[WC] WRh, thin film exposing the (110) face, slab thickness ca. 8 Å, Miller indices {100} referred to the underlying cubic lattice: work function = 4.8 eV
[HSE06] UPb₂TeO₈ (space group No. 14), neutral V_O defect (site 3 of 4), 24-atom cell, chemical potentials of the pure elements (remark: doubtful: it includes the strain energy of another functional's geometry): formation energy = 3.4 eV
[HSE06] wolframite-type gallium tantalate, Sc_Ga defect, 1/4 substitution (remark: doubtful: it includes the strain energy of another functional's geometry): substitution energy = -4.7 eV
[HSE06] Hf₃Zn₃N (space group No. 227), Ag_Zn defect (6-fold site), 1/12 substitution: density of states within about 0.4 eV of the Fermi level = 0.498 states/eV per atom
[SCAN+rVV10] CsTlBr₂ (space group No. 166): calculated widest gap near the Fermi level = 3.504 eV, calculated gap between filled and empty levels = 3.504 eV
[r2SCAN+SOC] ZnSiSbAs (space group I212121): formation energy = -0.1 eV per atom
[LDA] Zr₃Ti₃Ge₂P (space group No. 189): density of states within about 0.4 eV of the Fermi level = 0.521 states/eV per atom
[r2SCAN] copper(III) oxide (Cu₂O₃) (space group No. 43), Zn_Cu defect, 1/12 substitution: lattice constant a = 9.600 Å, lattice constant b = 12.05 Å, lattice constant c = 3.423 Å, mean distance from the doped site to its 4 nearest neighbours = 2.016 Å, change in volume per atom = 0.993 %
[LDA] Y₄CuIn (space group No. 11): density of states within about 0.4 eV of the Fermi level = 1.072 states/eV per atom
[PBEsol] Ga₆AsSb₅ (space group No. 146), Si_Ga defect (site 4 of 4), 1/12 substitution: substitution energy = 1.1 eV
[WC] Mg₅La₂Y (space group No. 12), Zr_Y defect, 1/4 substitution (remark: doubtful: it includes the strain energy of another functional's geometry): substitution energy = 0.7 eV
[optB88-vdW] ordered Ta₁.₅Nb₀.₅WRu (space group No. 25), neutral V_Ta defect (site 2 of 3), 32-atom supercell: density of states within about 0.4 eV of the Fermi level = 0.612 states/eV per atom
[r2SCAN] LiNbO3-type ZnTiO3 (space group R3c), In substituting for Ti, 1 in 14: lattice constant a = 5.099 Å, lattice constant c = 13.81 Å, mean distance from the doped site to its 3 nearest neighbours = 2.083 Å, change in volume per atom = 1.023 %
[LDA] SnGe3 (space group R-3m), Si substituting for Sn, 1 in 8: substitution energy = 0.0 eV
[r2SCAN+rVV10] Ca₂PdAl₃ (space group No. 194), Sr_Ca defect, 1/12 substitution: substitution energy = 0.5 eV
[HSE06] ScNi₂Zn (110) (space group No. 123), thickness t = 8.8 Å: density of states within about 0.2 eV of the Fermi level = 0.317 states/eV per atom
[PBEsol] La₂Ir₄ZnGe₃ (space group No. 115), neutral V_La defect, 30-atom supercell: density of states within about 0.4 eV of the Fermi level = 0.498 states/eV per atom
[PBEsol] CaHgI2 (space group R-3m) (remark: doubtful: it relaxed to a cell whose proportions differ from the given one's by over 8%; without LO-TO splitting): highest zone-center phonon frequency = 214 cm⁻¹
[PBEsol] V4Cr3 (space group Cm): elastic Debye temperature = 416.9 K
[TM] Pd4AgSn, (100) film, about 8 Å thick (on the ordered crystal's own axes), with Au for the outermost Pd: work function = 5.0 eV
[r2SCAN] Sc5SiS4 (space group I4/m), Al substituting for Si, 1 in 4: density of states within about 0.4 eV of the Fermi level = 0.404 states/eV per atom
[r2SCAN] fluorite-type AuIn₂ (311), thickness t = 11.8 Å: work function = 4.4 eV
[r2SCAN] Nb₄AuZnC₂ (space group No. 187), neutral V_Zn defect, 32-atom cell, chemical potentials of the pure elements: formation energy = 2.4 eV
[r2SCAN] Ti3IrRh2 (space group P4/mmm), Nb substituting for Ti (next to 8 Rh and 4 Ti), 1 in 12: density of states within about 0.4 eV of the Fermi level = 0.905 states/eV per atom